## cobalt (Co) in No. 194, cleavage fracture on a (0001) plane decorated with Mo_Co substitutional defects, 4.78 Mo per nm² or 1 per 4 primitive cells of the plane, neutral cell, cut between atomic planes 1.98 Å apart
r2SCAN+rVV10 on rescaled PBEsol geometries results
remark: not checked against measurements
change in unrelaxed cleavage energy per Mo atom with respect to the pristine crystal: 0.03 eV
ideal cleavage strength (rigid separation, estimated at the opening where the PBEsol stress peaks): 35.7 GPa
relative change in maximum cleavage stress compared with the pristine crystal, estimated at the PBEsol peak-stress separation: -3.1 %